First-principles data

rVV10 gives a neutral S vacancy (site 3 of 4) in SnPt2S4Se2 (P3m1) (36-atom cell) a calculated largest eigenvalue gap in the neighborhood of the Fermi level of 0.493 eV and a calculated HOMO-LUMO energy gap ΔEHL of 0.493 eV. PET-OMAD-S (machine-learned potential) predicts that neutral Al_Ga (4-fold site) in tetragonal Ba2ZnGa3Al4 (P-4m2) (30-site supercell, all Δμ = 0 relative to the elemental phases) has a formation energy of 0.32 eV. r2SCAN+rVV10 predicts that neutral H_i in hexagonal Sc3Ru3Ge2Si (P-62m) (27-site supercell, all Δμ = 0 relative to the elemental phases) has a formation energy of 0.13 eV. r2SCAN+D3(BJ)-ATM gives the (001) surface of BaTiO3 (C2/c) (11.9 Å film) an ionisation energy of 5.77 eV. HISS gives a monoclinic Sn6SSe5(010) slab (C2/m) (film 12.6 angstroms in thickness) an ionisation energy of 4.95 eV. HSE06 predicts that a tetragonal Ta5Mn4Fe(110) slab (P4/mmm) (film 8.6 angstroms in thickness) has a calculated energy gap of 0.00 eV. r2SCAN predicts that an orthorhombic YPtGa4(110) slab (Cmcm) (film 12.2 angstroms in thickness) has an average nearest-neighbor distance of 2.602 Å, an extent of the slab's atomic coordinates along the surface normal of 11.34 Å and a shortest interatomic contact of 2.438 Å. HSE06 gives a (110)-oriented film of Ti4IrCu (approximately 8 Å thick, with Ag on the outermost Cu sites) a total magnetic moment per atom of 0.39 μ_B/atom. r2SCAN+rVV10 predicts that a neutral N vacancy (site 2 of 3) in Al2B4N5As (R3) (48-atom cell, from the pure elements) has a formation energy of 5.20 eV. HSE06 gives a tetragonal YbMn2Ge2(100) slab (I4/mmm) (film 7.8 angstroms in thickness) (remark: doubtful: it includes the strain energy of another functional's geometry) a specific surface energy of 1.27 J m⁻². HSE06 gives neutral V_Pd (site 1 of 5) in tetragonal CrPd14Te (P4/mmm) (32-atom simulation cell) (remark: doubtful) a net μ_spin per cell of 1.748 Bohr magnetons. HSE06 gives orthorhombic In6Ga2As4SbP3 (Fmm2) a calculated energy gap of 0.75 eV. LDA predicts that a neutral Y vacancy in YRhAu2 (P4/mmm) (32-atom cell, from the pure elements) (remark: doubtful: it includes the strain energy of another functional's geometry) has a formation energy of 5.38 eV. r2SCAN gives neutral P_Cu in tetragonal La3Cu4P4O2 (I4/mmm) (26-site supercell, all Δμ = 0 relative to the elemental phases) a formation energy of 1.86 eV. PET-MAD-S 1.6 (machine-learned potential) predicts that a rhombohedral Sc4Au3Sn(10-10) slab (R-3m) (film 6.9 angstroms in thickness) has a specific surface energy of 1.28 J m⁻². PBEsol+D3(BJ) gives a K2NiF4-type dicalcium silicate(100) slab (I4/mmm) (film 8.9 angstroms in thickness) an ionisation energy of 4.08 eV. PBEsol predicts that a cubic RhPdZnGa(110) slab (F-43m) (film 17.0 angstroms in thickness) has a specific surface energy of 1.44 J m⁻². MACE-MPA-0 (machine-learned potential) gives monoclinic Cu2SiS3 a V/N of 17.8 Å3/atom. r2SCAN gives an orthorhombic BaAu2SiSe4(001) slab (I222) (film 4.1 angstroms in thickness) an ionisation energy of 5.58 eV. PBEsol gives Mo_Ge in inverse Heusler Fe2CoGe (1-in-8 replacement) an electronic DOS in a window of about ±0.4 eV centered on the Fermi energy of 0.655 states/eV per atom, a spin polarization ratio near the Fermi energy of -6.39 % and a highest spin moment of any atom of 2.739 Bohr magnetons. LDA gives an orthorhombic Sr3InAlSi2(100) slab (Imm2) (film 8.5 angstroms in thickness) (remark: doubtful: it includes the strain energy of another functional's geometry) a specific surface energy of 1.06 J m⁻². HSE06 gives a monoclinic Rb2TaF2Br4(110) slab (C2/m) (film 17.8 angstroms in thickness) (remark: doubtful: it includes the strain energy of another functional's geometry) a specific surface energy of 0.04 J m⁻². HISS gives an orthorhombic CuBiO3(100) slab (Pnma) (film 13.2 angstroms in thickness) an electronic DOS in a window of about ±0.2 eV centered on the Fermi energy of 0.237 states/eV per atom. r2SCAN gives Zn_Ga (next to 1 Ga, 1 S and 2 Te) in a sheet of Ga2TeS (1-in-16 replacement) a cell length a of 3.887 Å, a lattice constant b of 6.655 Å, a geometric thickness (center to center of the outermost atoms) of 5.220 Å, an average bond length at the dopant site (4 nearest neighbors) of 2.504 Å and a ΔA_atom/A_atom of 0.939 %. r2SCAN predicts that Li_Al in A15 triniobium aluminide (Pm-3n) (dopant: Li, 25%) has a cell length a of 5.183 Å, an average bond length at the dopant site (12 nearest neighbors) of 2.929 Å and a relative variation of the volume per atom of -0.093 %. r2SCAN predicts that monoclinic AgPd3Zn2Si4 (C2) has a V/N of 16.4 Å3/atom. HSE06 gives neutral V_In (site 3 of 6) in a sheet of In6Ga2TeSe7 (32-atom simulation cell) a calculated largest eigenvalue gap in the neighborhood of the Fermi level of 1.261 eV and a calculated HOMO-LUMO energy gap ΔEHL of 0.000 eV. PBEsol gives a monoclinic SrAsH(110) slab (P21/m) (film 6.3 angstroms in thickness) an electron affinity of 2.66 eV. HSE06 gives a tetragonal SrLa4Te5(100) slab (I4/mmm) (film 6.8 angstroms in thickness) (remark: doubtful: it includes the strain energy of another functional's geometry) a specific surface energy of 0.68 J m⁻². r2SCAN predicts that C_B in tetragonal Sc2VIr5B2 (P4/mbm) (1-in-8 replacement) (remark: doubtful) has a substitution energy of 2.66 eV. DD-r2SCANH gives a neutral S vacancy in Mg2Zn3SSe4 (R3m) (40-atom cell) a calculated largest eigenvalue gap in the neighborhood of the Fermi level of 2.861 eV and a calculated HOMO-LUMO energy gap ΔEHL of 2.861 eV. PBEsol gives the (100) surface of Cd4HgO5 (C2/m) (14.4 Å film) an electronic DOS in a window of about ±0.2 eV centered on the Fermi energy of 0.113 states/eV per atom.